Within r²SCAN+U, trigonal RuNiSbO6 (P-31c, No. 163) (temp. 600 K) is found to have a κL of 5.0 W/mK, an isotopically pure lattice thermal conductivity of 5.1 W/mK, a lattice thermal conductivity at a grain size of 100 nm of 3.7 W/mK, a lattice heat diffusivity of 1.5 mm²/s, a constant-volume heat capacity of 3.44 MJ/(m³ K) and a mode-heat-capacity-weighted average anharmonic linewidth as a percentage of frequency of 2.7.
Within r2SCAN, Ca2ZnSnO5 (Cmc21) (at 300 K) is found to have a κph ∥ a of 7.3 W/mK, a b-axis lattice thermal conductivity of 2.5 W/mK and a phonon thermal conductivity parallel to c of 2.3 W/mK.